LDA run on wurtzite HgS (remark: doubtful: it includes the strain energy of another functional's geometry) finished: energy relative to the P3221 phase = -10.56 meV atom⁻¹